Si–Si cleavage step in silicon wet etching by aqueous HF2⁻ with NH4⁺ (cluster model SiF3-SiH3), 3 extra explicit H2O, [preassociated etchant] = 1 M, associative mechanism / ωB97M-V/SMD//B3LYP-D4 (remark: this method missed its lab check) / ΔE_elec of TS1 (Si–F formation, H transfer) vs. separated reactants -32.7 kJ mol⁻¹ / electronic energy of the first intermediate (adduct) relative to the separated reactants -68.7 kJ mol⁻¹ / electronic energy of transition state 2 with respect to the isolated reactants, Si-F formation and H transfer -51.6 kJ mol⁻¹ / electronic energy of the addition intermediate Int2 relative to the separated-reactant asymptote -79.2 kJ mol⁻¹ / electronic energy of the third transition state relative to the separated reactants (Si-Si breaks and H transfer) -17.1 kJ/mol / electronic energy of the product complex relative to the isolated reactants -215.7 kJ mol⁻¹
non-polar orthorhombic (Pbcn) HfO2 with La on 12.5% of the cation sites and compensating vacancies on 3.12% of the O sites, with the dopants clustered on neighbouring sites, relaxed lattice, Hf28La4O62 simulation cell / r2SCAN meta-GGA (remark: not checked against measurements; the polar phase is strongly distorted) / energy relative to the polar o-phase (Pca2_1) 41.5 meV per formula unit
rutile GeO2, Ga–Si defect pair (Ga_Ge–Si_Ge), charge +1, spin 1, about Cs symmetry, nucleus: Si with 6 O at 1.73 to 1.85 Å, part of the defect, 4.62 Å from the atom with the most spin / HSE06 hybrid DFT (remark: the isotropic part lacks core polarization) / ²⁹Si isotropic hyperfine coupling constant 9.97 MHz / ²⁹Si anisotropic hyperfine parameter b (with A∥ = a + 2b) -0.30 MHz
Ti2AlN (titanium aluminum nitride) (space group P6_3/mmc), Ir in an interstitial position / r2SCAN meta-GGA (remark: not checked against measurements) / solution energy of Ir relative to bulk Ir 0.62 eV
Cu (space group Fm-3m), ordered alloy with Ti on 1 of 16 Cu sites, neutral Cu15Ti cell of symmetry Im-3m, in tension along [110], other stresses relaxed / DFT (PBEsol) / Cauchy stress at 1% tensile strain 1.32 GPa / Cauchy stress at 2.5% tensile strain 2.87 GPa / Cauchy stress at 5% tensile strain 4.49 GPa / Cauchy stress at 6.2% tensile strain 4.72 GPa / Cauchy stress at 7% tensile strain 4.78 GPa / Cauchy stress at 7.5% tensile strain 4.77 GPa
β-Ga2O3 (space group C2/m), substitutional Sr impurity at the Ga site, charge +2, spin 3/2, on the Ga site with 6 O at a mean 2.00 Å, about Cs symmetry, nucleus: O with 3 Ga at 1.92 to 2.07 Å, 5.18 Å from the atom with the most spin / r2SCAN on HSE06 geometries (remark: a lower, rearranged state exists; a state with opposed spins is lower; the ground state is unsure; in a test radical the isotropic part was over 25% off the all-electron value) / ¹⁷O isotropic hyperfine coupling constant -30.9 MHz / ¹⁷O dipolar hyperfine coupling T (A∥ = a_iso + 2T) -22.4 MHz
third transition state in the aqueous cleavage of the Si-N bond of Si(NH2)2(OH)-NHSiH3 (a cluster model of silicon nitride) by F⁻, 4 further explicit waters, etchant at 1 mol/L, associative path; at this point: Si-N breaks and H transfer / ωB97M-V/SMD//B3LYP-D4 / Si–N(leaving group) Wiberg bond index 0.20 / IAO charge on the central Si atom 1.83 e / intrinsic atomic orbital (IAO) charge of the departing nitrogen -0.98 e
wurtzite ZnO (space group P6_3mc), In–Na defect pair (In_Zn–Na_Zn), charge state 0 / r2SCAN meta-GGA (remark: such values missed their lab check, which had only other elements) / Zn 2p EB(defective) − EB(pristine) in the initial-state picture for an atom 2.9 Å from the defect centre 0.00 eV / Zn 2p EB(defective) − EB(pristine) in the initial-state picture for an atom 3.9 Å from the defect centre -0.05 eV / Zn 2p binding-energy shift from the defect-free crystal in the initial-state approximation (average of 2 atoms 4.3 Å from the defect center) -0.21 eV / Zn 2p binding-energy shift from the defect-free crystal in the initial-state approximation (average of 2 atoms 4.6 Å from the defect center) -0.20 eV
a-InGaZnO (In:Ga:Zn = 1:2:1), O atom (bonded to 2 In and 2 Ga; 2.73 Å from the defect) at an O vacancy with two H 2.2 and 4.7 Å away (charge +2; as one H on metal and a hydroxyl; the missing O was bonded to 2 In, 1 Ga and 1 Zn; the metals nearest to the vacant site are Zn at 2.0 Å, Ga at 2.1 Å, In at 2.5 Å, In at 2.9 Å and Ga at 3.2 Å) / r2SCAN meta-GGA (remark: such values missed their lab check; a learned potential made the glass) / ¹⁷O quadrupole coupling C_Q (eQV_zz/h) -2.51 MHz / quadrupolar asymmetry parameter ηQ 0.81
a-InGaZnO (In:Ga:Zn = 2:3:1), Zn atom (bonded to 5 O and 1 H; to 5 O without the defect; 1.96 Å from the defect) at interstitial H (charge -1; as H on metal; nearest metals Zn at 1.7 Å, Zn at 2.0 Å, In at 2.4 Å, In at 2.8 Å and Ga at 3.6 Å) / LAK on r2SCAN geometries (remark: such values missed their lab check; a learned potential made the glass; usually not the lowest form at this charge; includes a lasting rearrangement of the glass) / C_Q (e²qQ/h) of ⁶⁷Zn 18.2 MHz
a-InGaZnO (In:Ga:Zn = 5:1:6), O atom (bonded to 1 Ga and 3 Zn; 2.65 Å from the defect) at an O vacancy with one H 2.7 Å away (charge -1; as H on metal; the missing O was bonded to 2 In and 2 Zn; the metals nearest to the vacant site are In at 1.7 Å, Zn at 1.9 Å, In at 2.0 Å, Zn at 2.7 Å and Ga at 3.6 Å) / r2SCAN meta-GGA (remark: such values missed their lab check; a learned potential made the glass; it may ionize in a larger cell; metals trap two of the electrons, and in HSE06 such forms are almost never as stable as charge +1) / ¹⁷O quadrupole coupling C_Q (eQV_zz/h) -2.73 MHz / quadrupolar asymmetry parameter ηQ 0.47
N diffusion along the Σ3 (111)[1-10] symmetric tilt grain boundary in bcc W / DFT (PBEsol) (remark: the same calculation in r2SCAN missed its lab check) / ΔE for moving the solute from its most stable bulk W site to the segregation site (negative = downhill) -3.18 eV